Calculated properties

NiCoSe4 (C2/m)
functional: r²SCAN+rVV10
Ni 3d projected DOS at the Fermi level (states/eV per Ni atom): 0.17
Co 3d projected DOS at the Fermi level (states/eV per Co atom): 0.40
Se 4p projected DOS at the Fermi level (states/eV per Se atom): 0.35

Ca2MgZn4Si3 (P-4m2, no. 115)
functional: r²SCAN
Ca 3d projected DOS at the Fermi level (states/eV per Ca atom): 0.23
Zn 3d projected DOS at the Fermi level (states/eV per Zn atom): 0.010
Si 3p projected DOS at the Fermi level (states/eV per Si atom): 0.26

InCr2Se4 (Fd-3m, no. 227)
functional: r²SCAN
In 5s projected DOS at the Fermi level (states/eV per In atom): 0.10
In 5p projected DOS at the Fermi level (states/eV per In atom): 0.17
Cr 3d projected DOS at the Fermi level (states/eV per Cr atom): 0.55
Se 4p projected DOS at the Fermi level (states/eV per Se atom): 0.15

bcc Nd (Im-3m)
functional: r²SCAN
Nd 5d projected DOS at the Fermi level (states/eV per Nd atom): 1.42

La2ScGa2 (C2/m, no. 12)
functional: r²SCAN
La 5d projected DOS at the Fermi level (states/eV per La atom): 0.71
La 4f projected DOS at the Fermi level (states/eV per La atom): 0.074
Sc 3d projected DOS at the Fermi level (states/eV per Sc atom): 0.57
Ga 4s projected DOS at the Fermi level (states/eV per Ga atom): 0.019
Ga 4p projected DOS at the Fermi level (states/eV per Ga atom): 0.46

ZrGeSi (Cmcm)
functional: r²SCAN
Zr 4d projected DOS at the Fermi level (states/eV per Zr atom): 0.34
Ge 4s projected DOS at the Fermi level (states/eV per Ge atom): 0.052
Ge 4p projected DOS at the Fermi level (states/eV per Ge atom): 0.11
Si 3p projected DOS at the Fermi level (states/eV per Si atom): 0.072

La5AgSn2 (I4/mmm)
functional: r²SCAN
La 5d projected DOS at the Fermi level (states/eV per La atom): 1.20
La 4f projected DOS at the Fermi level (states/eV per La atom): 0.12
Ag 4d projected DOS at the Fermi level (states/eV per Ag atom): 0.072
Sn 5s projected DOS at the Fermi level (states/eV per Sn atom): 0.011
Sn 5p projected DOS at the Fermi level (states/eV per Sn atom): 0.37

Ba2Zn4Sn3Bi (P-4m2, no. 115)
functional: r²SCAN
Ba 5d projected DOS at the Fermi level (states/eV per Ba atom): 0.14
Zn 3d projected DOS at the Fermi level (states/eV per Zn atom): 0.006
Sn 5s projected DOS at the Fermi level (states/eV per Sn atom): 0.019
Sn 5p projected DOS at the Fermi level (states/eV per Sn atom): 0.33
Bi 6s projected DOS at the Fermi level (states/eV per Bi atom): 0.032
Bi 6p projected DOS at the Fermi level (states/eV per Bi atom): 0.27

Ti2IrCu (Fm-3m, no. 225)
functional: r²SCAN
Ti 3d projected DOS at the Fermi level (states/eV per Ti atom): 1.18
Ir 5d projected DOS at the Fermi level (states/eV per Ir atom): 0.50
Cu 3d projected DOS at the Fermi level (states/eV per Cu atom): 0.22

LaMgAu4Sn2 (R-3m, no. 166)
functional: r²SCAN
La 5d projected DOS at the Fermi level (states/eV per La atom): 0.61
La 4f projected DOS at the Fermi level (states/eV per La atom): 0.11
Au 5d projected DOS at the Fermi level (states/eV per Au atom): 0.063
Sn 5s projected DOS at the Fermi level (states/eV per Sn atom): 0.049
Sn 5p projected DOS at the Fermi level (states/eV per Sn atom): 0.43

Sr2Cu4SnSb3 (P-4m2, no. 115)
functional: r²SCAN
Sr 4d projected DOS at the Fermi level (states/eV per Sr atom): 0.21
Cu 3d projected DOS at the Fermi level (states/eV per Cu atom): 0.15
Sn 5s projected DOS at the Fermi level (states/eV per Sn atom): 0.070
Sn 5p projected DOS at the Fermi level (states/eV per Sn atom): 0.48
Sb 5s projected DOS at the Fermi level (states/eV per Sb atom): 0.030
Sb 5p projected DOS at the Fermi level (states/eV per Sb atom): 0.47

NdFe4Sb12 (Im-3)
functional: r²SCAN
Nd 5d projected DOS at the Fermi level (states/eV per Nd atom): 0.34
Fe 3d projected DOS at the Fermi level (states/eV per Fe atom): 0.46
Sb 5s projected DOS at the Fermi level (states/eV per Sb atom): 0.012
Sb 5p projected DOS at the Fermi level (states/eV per Sb atom): 0.093

PdAu3Zn (P-1, no. 2)
functional: r²SCAN
Pd 4d projected DOS at the Fermi level (states/eV per Pd atom): 0.28
Au 5d projected DOS at the Fermi level (states/eV per Au atom): 0.087
Zn 3d projected DOS at the Fermi level (states/eV per Zn atom): 0.006

LaYGa6 (P4/mmm, no. 123)
functional: r²SCAN
La 5d projected DOS at the Fermi level (states/eV per La atom): 0.53
La 4f projected DOS at the Fermi level (states/eV per La atom): 0.15
Y 4d projected DOS at the Fermi level (states/eV per Y atom): 0.60
Ga 4s projected DOS at the Fermi level (states/eV per Ga atom): 0.096
Ga 4p projected DOS at the Fermi level (states/eV per Ga atom): 0.32

Ti2TaPd9 (P4/mmm, no. 123)
functional: r²SCAN
Ti 3d projected DOS at the Fermi level (states/eV per Ti atom): 2.14
Ta 5d projected DOS at the Fermi level (states/eV per Ta atom): 1.18
Pd 4d projected DOS at the Fermi level (states/eV per Pd atom): 0.16

Cs6PaO6 (R-3)
functional: r²SCAN+rVV10
Pa 6d projected DOS at the Fermi level (states/eV per Pa atom): 0.008
Pa 5f projected DOS at the Fermi level (states/eV per Pa atom): 0.35
O 2p projected DOS at the Fermi level (states/eV per O atom): 0.96

Mg2Ir5SiB2 (P4/mbm, no. 127)
functional: r²SCAN
Ir 5d projected DOS at the Fermi level (states/eV per Ir atom): 0.13
Si 3p projected DOS at the Fermi level (states/eV per Si atom): 0.060
B 2p projected DOS at the Fermi level (states/eV per B atom): 0.060

Li6CuF12 (R-3, no. 148)
functional: r²SCAN
Cu 3d projected DOS at the Fermi level (states/eV per Cu atom): 0.038
F 2p projected DOS at the Fermi level (states/eV per F atom): 0.92

Mg2CuIn (I4/mmm, no. 139)
functional: r²SCAN
Cu 3d projected DOS at the Fermi level (states/eV per Cu atom): 0.068
In 5s projected DOS at the Fermi level (states/eV per In atom): 0.090
In 5p projected DOS at the Fermi level (states/eV per In atom): 0.46

Y2MgCu3Ge4 (P-4m2, no. 115)
functional: r²SCAN
Y 4d projected DOS at the Fermi level (states/eV per Y atom): 0.37
Cu 3d projected DOS at the Fermi level (states/eV per Cu atom): 0.11
Ge 4s projected DOS at the Fermi level (states/eV per Ge atom): 0.045
Ge 4p projected DOS at the Fermi level (states/eV per Ge atom): 0.28

Sr2Ag2Au4Al (I4/mmm, no. 139)
functional: r²SCAN
Sr 4d projected DOS at the Fermi level (states/eV per Sr atom): 0.35
Ag 4d projected DOS at the Fermi level (states/eV per Ag atom): 0.033
Au 5d projected DOS at the Fermi level (states/eV per Au atom): 0.052
Al 3p projected DOS at the Fermi level (states/eV per Al atom): 0.36

Sr3ZnO (Pm-3m, no. 221)
functional: r²SCAN+rVV10
Sr 4d projected DOS at the Fermi level (states/eV per Sr atom): 0.89
Zn 3d projected DOS at the Fermi level (states/eV per Zn atom): 0.006
O 2p projected DOS at the Fermi level (states/eV per O atom): 0.012

Fe2IrPd2Pt2 (C2/m, no. 12)
functional: r²SCAN
Fe 3d projected DOS at the Fermi level (states/eV per Fe atom): 0.63
Ir 5d projected DOS at the Fermi level (states/eV per Ir atom): 0.75
Pd 4d projected DOS at the Fermi level (states/eV per Pd atom): 0.41
Pt 5d projected DOS at the Fermi level (states/eV per Pt atom): 0.59

Sr2PdIn2 (C2/m, no. 12)
functional: r²SCAN
Sr 4d projected DOS at the Fermi level (states/eV per Sr atom): 0.42
Pd 4d projected DOS at the Fermi level (states/eV per Pd atom): 0.18
In 5s projected DOS at the Fermi level (states/eV per In atom): 0.037
In 5p projected DOS at the Fermi level (states/eV per In atom): 0.68

V4CuAuC2 (P-6m2, no. 187)
functional: r²SCAN
V 3d projected DOS at the Fermi level (states/eV per V atom): 1.12
Cu 3d projected DOS at the Fermi level (states/eV per Cu atom): 0.30
Au 5d projected DOS at the Fermi level (states/eV per Au atom): 0.10
C 2p projected DOS at the Fermi level (states/eV per C atom): 0.059

LaScNi2Al4 (Amm2, no. 38)
functional: r²SCAN
La 5d projected DOS at the Fermi level (states/eV per La atom): 1.06
La 4f projected DOS at the Fermi level (states/eV per La atom): 0.066
Sc 3d projected DOS at the Fermi level (states/eV per Sc atom): 0.96
Ni 3d projected DOS at the Fermi level (states/eV per Ni atom): 0.29
Al 3p projected DOS at the Fermi level (states/eV per Al atom): 0.42

Pd5Cu2 (C2/c, no. 15)
functional: r²SCAN
Pd 4d projected DOS at the Fermi level (states/eV per Pd atom): 1.19
Cu 3d projected DOS at the Fermi level (states/eV per Cu atom): 0.35

Ca2NiP (Amm2, no. 38)
functional: r²SCAN
Ca 3d projected DOS at the Fermi level (states/eV per Ca atom): 0.48
Ni 3d projected DOS at the Fermi level (states/eV per Ni atom): 0.44
P 3p projected DOS at the Fermi level (states/eV per P atom): 0.30

Ba2RhIr3Sb4 (P-4m2, no. 115)
functional: r²SCAN
Ba 5d projected DOS at the Fermi level (states/eV per Ba atom): 0.39
Rh 4d projected DOS at the Fermi level (states/eV per Rh atom): 0.73
Ir 5d projected DOS at the Fermi level (states/eV per Ir atom): 0.48
Sb 5s projected DOS at the Fermi level (states/eV per Sb atom): 0.024
Sb 5p projected DOS at the Fermi level (states/eV per Sb atom): 0.34

SrAcGa3 (Cmcm, no. 63)
functional: r²SCAN
Sr 4d projected DOS at the Fermi level (states/eV per Sr atom): 0.51
Ac 6d projected DOS at the Fermi level (states/eV per Ac atom): 0.85
Ac 5f projected DOS at the Fermi level (states/eV per Ac atom): 0.076
Ga 4s projected DOS at the Fermi level (states/eV per Ga atom): 0.010
Ga 4p projected DOS at the Fermi level (states/eV per Ga atom): 0.38

La8Co3Zn2 (P2/m, no. 10)
functional: r²SCAN
La 5d projected DOS at the Fermi level (states/eV per La atom): 0.70
La 4f projected DOS at the Fermi level (states/eV per La atom): 0.072
Co 3d projected DOS at the Fermi level (states/eV per Co atom): 0.29
Zn 3d projected DOS at the Fermi level (states/eV per Zn atom): 0.009

ScPtIn (P-62m)
functional: r²SCAN
Sc 3d projected DOS at the Fermi level (states/eV per Sc atom): 1.04
Pt 5d projected DOS at the Fermi level (states/eV per Pt atom): 0.22
In 5s projected DOS at the Fermi level (states/eV per In atom): 0.024
In 5p projected DOS at the Fermi level (states/eV per In atom): 0.71